Calculated properties

| Compound | Space group | Functional | Average volume per atom [Å^3/atom] |
|---|---|---|---|
| hexagonal Nb1 Se6 Te2 W3 | P-6m2, hexagonal | rev-vdW-DF2 | 21.9 |